* non-crystalline SiO2 with 4.1 surface OH groups per square nanometer, reaction O-H* + MoCl5 → O-MoCl4* + HCl, 1.45 nm² cell, gas at 10 Pa: transition-state theory on HSE06-D3(BJ)//r2SCAN+rVV10 (remark: not checked against measurements; one patch of a glass that a learned potential made; the slab has a lower form) Arrhenius activation energy of desorption of the gaseous product (250 °C) 0.28 eV, log10 of the rate constant of desorption of the gaseous product in s⁻¹ (250 °C) 11.8
* non-crystalline Al2O3 with 7.2 surface OH groups per square nanometer, reaction OH* + pyrrole → NC4H4* + H2O, 1.11 nm² cell, gas at 10 Pa: transition-state theory on ωB97M-V//r2SCAN+rVV10 (remark: not checked against measurements; one patch of a glass that a learned potential made; other bonds change too; the slab has a lower form) Arrhenius activation energy of desorption of the gaseous product (250 °C) 0.93 eV, log10 of the rate constant of desorption of the gaseous product in s⁻¹ (250 °C) 7.4